First-principles data

* CsGaSb2 [C2/c]: r2SCAN+rVV10 shifted to the HSE06 gap real part of the refractive index for E ∥ b at 589 nm 3.09, index of refraction at 55° to the a-axis for a wavelength of 589 nm 3.44, n(589 nm) at 34° from c 4.26
* Fr2O [R-3m]: r2SCAN+rVV10 shifted to the HSE06 gap n⊥c (λ = 589 nm) 2.33, real part of the refractive index for E ∥ c at 589 nm 2.30
* Zn3(OH)2F4 [Pnnm]: r2SCAN shifted to the HSE06 gap na(589 nm) 1.57, real part of the refractive index for E ∥ b at 589 nm 1.59, real part of the refractive index for E ∥ c at 589 nm 1.58
* Co2MnO6 [P-1]: r2SCAN+U+rVV10 shifted to the HSE06 gap index of refraction at 589 nm along a principal axis tilted 35° from b 2.48, n(589 nm) at 46° from c 3.31, index of refraction at 26° to the a-axis for a wavelength of 589 nm 3.33
* Na2MgMn2O6 [C2/m]: r2SCAN+U shifted to the HSE06 gap index of refraction at 589 nm for light polarized perpendicular to the ab-plane 1.97, real part of the refractive index for E ∥ b at 589 nm 2.24, na(589 nm) 2.24
* KInMo2O8 [Pnma]: r2SCAN shifted to the HSE06 gap na(589 nm) 1.96, real part of the refractive index for E ∥ b at 589 nm 1.92, real part of the refractive index for E ∥ c at 589 nm 1.94
* C26H36N2O10Zn [C2]: r2SCAN+rVV10 shifted to the HSE06 gap index of refraction at 589 nm for light polarized perpendicular to the ab-plane 1.54, real part of the refractive index for E ∥ b at 589 nm 1.72, na(589 nm) 1.76
* MgMn2O12Sb4 [P1]: r2SCAN+U shifted to the HSE06 gap index of refraction at 589 nm along a principal axis tilted 47° from b 1.98, n(589 nm) at 26° from c 2.04, index of refraction at 50° to the a-axis for a wavelength of 589 nm 2.07
* CsS3 [P-1]: r2SCAN+rVV10 shifted to the HSE06 gap index of refraction at 15° to the a-axis for a wavelength of 589 nm 2.04, n(589 nm) at 14° from c 2.16, index of refraction at 589 nm along a principal axis tilted 15° from b 2.59
* Ba2OSe [Pnma]: r2SCAN+rVV10 shifted to the HSE06 gap na(589 nm) 2.11, real part of the refractive index for E ∥ b at 589 nm 2.14, real part of the refractive index for E ∥ c at 589 nm 2.18
* MoN3Ra [C2/m]: r2SCAN shifted to the HSE06 gap real part of the refractive index for E ∥ b at 589 nm 2.51, n(589 nm) at 50° from c 3.05, index of refraction at 35° to the a-axis for a wavelength of 589 nm 3.99
* CaAl2Si2O7(OH)2·H2O [Pna21]: r2SCAN shifted to the HSE06 gap na(589 nm) 1.67, real part of the refractive index for E ∥ b at 589 nm 1.65, real part of the refractive index for E ∥ c at 589 nm 1.64
* Ca2NaO4Tl [Imma]: r2SCAN shifted to the HSE06 gap na(589 nm) 2.08, real part of the refractive index for E ∥ b at 589 nm 2.06, real part of the refractive index for E ∥ c at 589 nm 2.20
* BrI2Li2Tl [P-4m2]: r2SCAN shifted to the HSE06 gap + spin-orbit coupling n⊥c (λ = 589 nm) 2.18, real part of the refractive index for E ∥ c at 589 nm 2.15
* Cs2MnBr2Cl4 [I4/mmm]: r2SCAN+U+rVV10 shifted to the HSE06 gap n⊥c (λ = 589 nm) 2.44, real part of the refractive index for E ∥ c at 589 nm 3.26
* GdO8RbTe2 [C2/c]: r2SCAN shifted to the HSE06 gap real part of the refractive index for E ∥ b at 589 nm 1.94, n(589 nm) at 17° from c 1.95, index of refraction at 56° to the a-axis for a wavelength of 589 nm 1.98
* F4Fr2O2Ru [C2/m]: r2SCAN shifted to the HSE06 gap n(589 nm) at 39° from c 1.66, real part of the refractive index for E ∥ b at 589 nm 1.68, index of refraction at 39° to the a-axis for a wavelength of 589 nm 2.23
* F4MgMn [C2/c]: r2SCAN+U shifted to the HSE06 gap real part of the refractive index for E ∥ c at 589 nm 1.46, real part of the refractive index for E ∥ b at 589 nm 1.46, n(589 nm) for E ⊥ bc 1.47 [experimental value: F4MgMn (phase not stated): refractive index 1.452 (at 589 nm, greatest principal value), refractive index 1.42 (at 589 nm, middle principal value)]
* Cl5MnTl2 [Cm]: r2SCAN+U+rVV10 shifted to the HSE06 gap n(589 nm) for E ⊥ bc 2.11, real part of the refractive index for E ∥ b at 589 nm 2.46, real part of the refractive index for E ∥ c at 589 nm 2.53
* Cr2MnO8W [Cmmm]: r2SCAN+U shifted to the HSE06 gap na(589 nm) 3.16, real part of the refractive index for E ∥ b at 589 nm 3.27, real part of the refractive index for E ∥ c at 589 nm 3.12
* Ba2CeZnSe5 [Cmc21]: r2SCAN+rVV10 shifted to the HSE06 gap na(589 nm) 2.99, real part of the refractive index for E ∥ b at 589 nm 2.95, real part of the refractive index for E ∥ c at 589 nm 2.78
* C6H8Li2O4 [P-1]: r2SCAN+rVV10 shifted to the HSE06 gap index of refraction at 25° to the a-axis for a wavelength of 589 nm 1.55, n(589 nm) at 39° from c 1.58, real part of the refractive index for E ∥ b at 589 nm 1.63
* RbAsBr4 [Cmcm]: r2SCAN+rVV10 shifted to the HSE06 gap na(589 nm) 2.48, real part of the refractive index for E ∥ b at 589 nm 2.41, real part of the refractive index for E ∥ c at 589 nm 2.41
* BeS3ScTl [Cmcm]: r2SCAN shifted to the HSE06 gap na(589 nm) 2.71, real part of the refractive index for E ∥ b at 589 nm 2.64, real part of the refractive index for E ∥ c at 589 nm 2.63
* I4Nb [Cmc2_1]: r2SCAN+rVV10 shifted to the HSE06 gap na(589 nm) 3.54, real part of the refractive index for E ∥ b at 589 nm 3.54, real part of the refractive index for E ∥ c at 589 nm 4.45
* CaS4Y2 [Pnma]: r2SCAN shifted to the HSE06 gap na(589 nm) 2.48, real part of the refractive index for E ∥ b at 589 nm 2.51, real part of the refractive index for E ∥ c at 589 nm 2.42
* AgI4Ir [C2/m]: r2SCAN+rVV10 shifted to the HSE06 gap n(589 nm) at 28° from c 3.14, real part of the refractive index for E ∥ b at 589 nm 3.22, index of refraction at 16° to the a-axis for a wavelength of 589 nm 3.75
* SbScTe3 [Pnma]: r2SCAN+rVV10 shifted to the HSE06 gap na(589 nm) 4.23, real part of the refractive index for E ∥ b at 589 nm 5.26, real part of the refractive index for E ∥ c at 589 nm 4.96
* KMo2O8Rb3 [P-3m1]: r2SCAN shifted to the HSE06 gap n⊥c (λ = 589 nm) 1.75, real part of the refractive index for E ∥ c at 589 nm 1.79
* CoCuO3 [R-3]: r2SCAN+U shifted to the HSE06 gap n⊥c (λ = 589 nm) 4.08, real part of the refractive index for E ∥ c at 589 nm 4.29
* InRbSb [C2/m]: r2SCAN+rVV10 shifted to the HSE06 gap index of refraction at 45° to the a-axis for a wavelength of 589 nm 3.10, n(589 nm) at 13° from c 4.02, real part of the refractive index for E ∥ b at 589 nm 4.12
* Cl4KTl3 [Cmmm]: r2SCAN+rVV10 shifted to the HSE06 gap na(589 nm) 2.04, real part of the refractive index for E ∥ b at 589 nm 2.04, real part of the refractive index for E ∥ c at 589 nm 2.03